Calculations on an O atom (neighbours Ga at 1.80 Å (which has 4 O), Zn at 1.92 Å (4 O), Zn at 1.94 Å (2 O); 2.68 Å from the defect) at an O vacancy (charge 0; the missing O was bonded to 1 Ga and 2 Zn; nearest metals Zn at 1.4 Å, Zn at 1.6 Å, Ga at 1.6 Å, Zn at 3.5 Å and Ga at 3.6 Å) in a-InGaZnO$_{4}$ (low density, 5.24 g/cc) with r2SCAN with half a core hole (remark: such values missed their lab check; a learned potential made the glass) yield a shift of the onset of the O K-edge absorption (relative to the same atom without the defect) of -0.47 eV and a shift of the centroid of the O K-edge absorption (relative to the same atom without the defect) of -0.04 eV.